NiNb₄ [Fmmm] by r²SCAN -> bulk elastic modulus 182 GPa
Re₂MnO₈ [C2/m] by r²SCAN+U+rVV10 -> bulk elastic modulus 23 GPa
In₂CoSe₄ [I4̄2m] by r²SCAN+rVV10 -> bulk elastic modulus 38 GPa
AlFeLa₂ [Cm] by r²SCAN -> bulk elastic modulus 29 GPa
CaZr(SO4)3 [R3c] by r²SCAN -> bulk elastic modulus 72 GPa
Al₉Co₂Sr [P6/mmm] by r²SCAN -> bulk elastic modulus 91 GPa
AgBiS2 [R-3m] by r²SCAN -> bulk elastic modulus 68 GPa
Tutton salt Cs₂Ni(SO₄)₂·6H₂O by r²SCAN+U -> bulk elastic modulus 28 GPa
Rh₄Ni₈Co [C2/m] by r²SCAN -> bulk elastic modulus 223 GPa
Al₂AgMg₆ [P6̄2m] by r²SCAN -> bulk elastic modulus 53 GPa
PtRhYLa [Amm2] by r²SCAN -> bulk elastic modulus 95 GPa
Ag2PSe4 [Cmcm] by r²SCAN -> bulk elastic modulus 34 GPa